Calculated properties

Formula  System  Functional  Remark  Result
amorphous phase of InGaZnO4 (270 K/ps quench)  Zn atom (bonded to 4 O; 3.91 Å from the defect) at an O vacancy (charge +2; the missing O was bonded to 1 In and 2 Ga; nearest metals Ga at 1.6 Å, Ga at 2.1 Å, In at 2.3 Å, In at 3.3 Å and Zn at 3.6 Å)  LAK on r2SCAN geometries  such values missed their lab check; a learned potential made the glass; includes a lasting rearrangement of the glass; the sign means little, as η is near 1  quadrupole coupling C_Q of ⁶⁷Zn 33.2 MHz
amorphous In-Ga-Zn oxide (In:Ga:Zn = 1:1:4)  Zn atom (bonded to 4 O at 1.90 to 2.06 Å) (the lower in coupling of 2 such), defect-free, quenched sample 2  HSE06 on r2SCAN geometries  such values missed their lab check; a learned potential made the glass  quadrupole coupling C_Q of ⁶⁷Zn -26.3 MHz
amorphous indium zinc oxide with an atomic In:Zn ratio of 1:2  Zn atom (bonded to 4 O; 3.51 Å from the defect) at an O vacancy (charge 0; the missing O was bonded to 2 In and 2 Zn; nearest metals Zn at 1.7 Å, In at 1.8 Å, In at 2.1 Å, Zn at 2.9 Å and Zn at 3.5 Å)  LAK on r2SCAN geometries  such values missed their lab check; a learned potential made the glass; it may ionize in a larger cell  quadrupole coupling C_Q of ⁶⁷Zn -12.8 MHz
non-crystalline In–Ga–Zn oxide with [In]:[Ga]:[Zn] = 3:1:1  Zn atom (bonded to 4 O; 2.82 Å from the defect) at interstitial H (charge +1; as a hydroxyl; nearest metals Zn at 2.5 Å, In at 2.7 Å, Zn at 2.7 Å, In at 2.8 Å and Zn at 2.8 Å)  LAK on r2SCAN geometries  such values missed their lab check; a learned potential made the glass; the sign means little, as η is near 1  quadrupole coupling C_Q of ⁶⁷Zn -27.3 MHz
non-crystalline In–Ga–Zn oxide with [In]:[Ga]:[Zn] = 1:3:2  Zn atom (bonded to 4 O; 3.64 Å from the defect) at interstitial H (charge -1; as H on metal; nearest metals Ga at 1.5 Å, Zn at 2.5 Å, In at 2.5 Å, Ga at 3.0 Å and Zn at 3.4 Å)  HSE06 on r2SCAN geometries  such values missed their lab check; a learned potential made the glass; usually not the lowest form at this charge  quadrupole coupling C_Q of ⁶⁷Zn 21.0 MHz
non-crystalline In–Ga–Zn oxide with [In]:[Ga]:[Zn] = 1:3:6  Zn atom (bonded to 3 O and 1 H; to 4 O without the defect; 1.78 Å from the defect) at an O vacancy holding one H (charge +1; as H on metal; the missing O was bonded to 1 In, 1 Ga and 2 Zn; nearest metals Ga at 1.9 Å, Zn at 2.0 Å, Zn at 2.4 Å, In at 2.8 Å and Zn at 3.6 Å)  r²SCAN  such values missed their lab check; a learned potential made the glass  quadrupole coupling C_Q of ⁶⁷Zn -24.1 MHz; field-gradient asymmetry η 0.45
amorphous In-Zn oxide (In:Zn = 1:1)  Zn atom (neighbours O at 1.93, 1.97 and 2.20 Å; H at 1.59 Å; nearest metal Zn at 2.78 Å; 1.59 Å from the defect) at an O vacancy holding one H (charge -1; as H on metal; the missing O was bonded to 2 In and 1 Zn; nearest metals In at 1.6 Å, In at 1.8 Å, Zn at 2.3 Å, In at 3.2 Å and In at 3.3 Å)  HSE06 on r2SCAN geometries  such values missed their lab check; a learned potential made the glass; the structure isn't a minimum in HSE06; it may ionize in a larger cell; metals trap two of the electrons, and in HSE06 such forms are almost never as stable as charge +1  quadrupole coupling C_Q of ⁶⁷Zn 34.0 MHz; field-gradient asymmetry η 0.49
non-crystalline In–Ga–Zn oxide with [In]:[Ga]:[Zn] = 5:1:6  Zn atom (bonded to 5 O; 2.52 Å from the defect) at interstitial H (charge -1; as a hydroxyl; nearest metals Zn at 2.4 Å, Zn at 2.5 Å, In at 2.6 Å, In at 2.6 Å and In at 3.1 Å)  HSE06 on r2SCAN geometries  such values missed their lab check; a learned potential made the glass; it may ionize in a larger cell; metals trap two of the electrons, and in HSE06 such forms are almost never as stable as charge +1; includes a lasting rearrangement of the glass  quadrupole coupling C_Q of ⁶⁷Zn -14.4 MHz
non-crystalline In–Ga–Zn oxide with [In]:[Ga]:[Zn] = 3:1:2  Zn atom (bonded to 5 O; 3.76 Å from the defect) at an O vacancy holding one H (charge -1; as H on metal; the missing O was bonded to 2 In and 2 Zn; nearest metals In at 1.3 Å, In at 1.7 Å, In at 2.8 Å, Zn at 3.8 Å and Ga at 3.8 Å)  LAK on r2SCAN geometries  such values missed their lab check; a learned potential made the glass; metals trap two of the electrons, and in HSE06 such forms are almost never as stable as charge +1  quadrupole coupling C_Q of ⁶⁷Zn 9.5 MHz
non-crystalline In–Ga–Zn oxide with [In]:[Ga]:[Zn] = 4:2:3  Zn atom (bonded to 4 O at 1.92 to 2.08 Å), defect-free, quenched sample 1  r²SCAN  such values missed their lab check; a learned potential made the glass; the sign means little, as η is near 1  quadrupole coupling C_Q of ⁶⁷Zn 20.5 MHz; field-gradient asymmetry η 0.91
non-crystalline In–Ga–Zn oxide with [In]:[Ga]:[Zn] = 2:1:2  Zn atom (bonded to 4 O at 1.87 to 2.09 Å), defect-free, quenched sample 4  HSE06 on r2SCAN geometries  such values missed their lab check; a learned potential made the glass  quadrupole coupling C_Q of ⁶⁷Zn 29.8 MHz
amorphous indium zinc oxide with an atomic In:Zn ratio of 2:1  Zn atom (bonded to 5 O at 1.99 to 2.22 Å), defect-free, quenched sample 1  r²SCAN  such values missed their lab check; a learned potential made the glass  quadrupole coupling C_Q of ⁶⁷Zn 10.0 MHz; field-gradient asymmetry η 0.36